{"formula": "BiSbTe3", "case": "2D sheet", "xc": "PBEsol+D3(BJ)", "electron affinity [eV]": 4.3}
{"formula": "Ag2CeYSe4", "sg": "C2/m, #12", "case": "(100)-oriented surface, 12.3 Å slab", "xc": "PBE0", "electron affinity [eV]": 2.9}
{"formula": "ZnGeN2", "sg": "P21/c", "case": "(010) surface, 15.9 Å film", "xc": "DFT-PBEsol", "electron affinity [eV]": 4.4}
{"formula": "SnPtSe3S", "case": "2D sheet", "xc": "DFT-PBE", "electron affinity [eV]": 4.6}
{"formula": "MgCd2S3", "sg": "Pmn21", "case": "(100) surface, 6.1 Å film", "xc": "HSE06@PBE", "electron affinity [eV]": 3.6}
{"formula": "ordered GaP0.5As0.5", "sg": "Pmc2_1, #26", "case": "(110)-oriented surface, 10.3 Å slab", "xc": "RPBE", "electron affinity [eV]": 3.6}
{"formula": "MnBi2Te4", "sg": "R-3m, #166", "case": "2D sheet, thickness 1 layer", "xc": "PBE+D3(BJ)", "electron affinity [eV]": 4.1}
{"formula": "ordered In0.8Al0.2P0.6As0.4", "sg": "R3m, #160", "case": "(11-20)-oriented surface, 6.2 Å slab", "xc": "DFT-PBE", "electron affinity [eV]": 4.5}
{"formula": "SiGe", "sg": "P-6m2", "case": "(11-20) surface, 5.9 Å film, hydrogen-capped", "xc": "DFT-r2SCAN", "electron affinity [eV]": 3.0}
{"formula": "laurionite-type HPbOBr", "case": "(100)-oriented surface, 3.6 Å slab", "xc": "DFT-PBEsol", "electron affinity [eV]": 3.4}
{"formula": "ScB2N3", "sg": "C2/m, #12", "case": "(110)-oriented surface, 7.6 Å slab", "xc": "DFT-r2SCAN", "electron affinity [eV]": 2.6}
{"formula": "Ca2CuO3", "sg": "Immm", "case": "(010) surface, 7.6 Å film", "xc": "DFT-PBEsol", "electron affinity [eV]": 3.5}
{"formula": "LaSO", "sg": "Cmce, #64", "case": "(110)-oriented surface, 13.4 Å slab", "xc": "rSCAN", "electron affinity [eV]": 1.7}
{"formula": "orthorhombic tridymite (SiO2)", "sg": "C222_1, #20", "case": "(110)-oriented surface, 8.7 Å slab", "xc": "DFT-PBEsol", "electron affinity [eV]": 3.1, "observed": "SiO2 (amorphous): electron affinity = 0.9 eV (300 K, approximate)"}
{"formula": "Cd5SeTe4", "sg": "R3m", "case": "(010) surface, 4.5 Å film", "xc": "DFT-PBEsol", "electron affinity [eV]": 3.5}
{"formula": "Li2SnN2", "sg": "P-3m1", "case": "(10-11) surface, 10.1 Å film", "xc": "DFT-PBEsol", "electron affinity [eV]": 2.7}
{"formula": "diamond cubic Si", "sg": "Fd-3m, #227", "case": "(111)-oriented surface, H-terminated 9.4 Å slab", "xc": "WC", "electron affinity [eV]": 3.6}
{"formula": "Bi4PO4Cl", "sg": "C2/m, #12", "case": "(010)-oriented surface, 7.8 Å slab", "xc": "WC", "electron affinity [eV]": 3.5}
{"formula": "w-BN", "sg": "P6_3mc, #186", "case": "(10-10)-oriented surface, 11.0 Å slab", "xc": "DFT-HSE06", "electron affinity [eV]": 2.0, "observed": "BN (cubic, F-43m): electron affinity = -0.3 eV"}
{"formula": "GeSb2Se2Te2", "sg": "R3m, #160", "case": "2D sheet, 2 layers thick", "xc": "r²SCAN+rVV10", "remark": "doubtful", "electron affinity [eV]": 5.1}
{"formula": "zinc-blende AlN", "case": "(110)-oriented surface, 4.7 Å slab", "xc": "PBEsol+D3", "electron affinity [eV]": 3.7, "observed": "AlN (wurtzite, P63mc): electron affinity = 1.9 eV (298 K)"}
{"formula": "HfSSe", "sg": "P2/m, #10", "case": "2D sheet, thickness 1 layer", "xc": "rev-vdW-DF2", "electron affinity [eV]": 5.3}
{"formula": "InGa2Te3", "case": "2D sheet", "xc": "DFT-PBE", "electron affinity [eV]": 3.8}
{"formula": "ordered W0.5Mo0.5S0.5Te1.5", "sg": "C2/m, #12", "case": "2D sheet, thickness 1 layer", "xc": "rVV10", "remark": "doubtful", "electron affinity [eV]": 3.7}